First-principles data

Compound	Space group	Case	Method	Remark	Result
V3Zn6Al2Ga	C2/m	-0.75% biaxial strain in the (001) plane	SOGGA11	-	volume 14.8 Å³ per atom
Cr3Si-type Nb3Sb	-	-	PBEsol+DMFT	-	largest lasting moment of a d shell in the paramagnet 0.022 μB; largest instantaneous moment of a d shell 1.738 μB; mass enhancement of the quasiparticles 1.109
cesium potassium gold chloride (Cs2K2AuCl3)	P4/mmm, tetragonal	-	DFT-PBEsol	-	formation energy -1.48 eV per atom
Mg-Sc-Pd compound MgSc3Pd2	P4/mmm, tetragonal	-	DFT-PBEsol	-	formation energy -0.60 eV per atom
Na-Rb-Ag-Bi compound Na3RbAg2Bi2	Pm, monoclinic	-	PET-OMat-S+D3(BJ) (machine-learned potential)	without LO-TO splitting	highest zone-center phonon 176 cm⁻¹
BeZnSe2	Pna21	-	B1WC	-	computed band gap 3.55 eV
Zr3ON	R32, rhombohedral	-	MS-B86bl	doubtful: it includes the strain energy of another functional's geometry	formation energy -1.73 eV per atom
CuAu-ordered GaAlAs2	P-4m2	-	DFT-r2SCAN	-	volume 22.8 Å³ per atom
ScSbSe	P4/nmm, tetragonal	+4.5% uniaxial deformation along [001]	DFT-HSE06	-	density of states within about 0.2 eV of the Fermi level 0.350 states/eV per atom; uniaxial stress, positive in tension 3.850 GPa
calcium copper silicide (Ca2CuSi)	Amm2, orthorhombic	-	DFT-r2SCAN	-	computed band gap 0.00 eV
rock salt zirconium mononitride	Fm-3m, cubic	-2.4% equibiaxial strain in (111)	r²SCAN-L	doubtful	energy relative to the unstrained cell 19.17 meV/atom
wurtzite boron phosphide	P63mc, hexagonal	-2% equibiaxial strain in (0001)	DFT (LDA)	-	energy relative to the unstrained cell 14.91 meV/atom; mean in-plane stress, positive in tension -10.65 GPa